Calculated properties

| crystal | space group | system | method | result |
|---|---|---|---|---|
| ordered CdS$_{0.5}$Se$_{0.5}$ | C2/m, No. 12 | - | PBE | mean distance from S to its 6 nearest neighbours 2.779 Å |
| ordered Mg$_{0.5}$Cd$_{0.25}$Zn$_{0.25}$Se$_{0.5}$S$_{0.5}$ | Cm, No. 8 | 4 + 4 superlattice | r2SCAN | mean distance from S to its 6 nearest neighbours 2.648 Å; mean distance from Se to its 6 nearest neighbours 2.728 Å |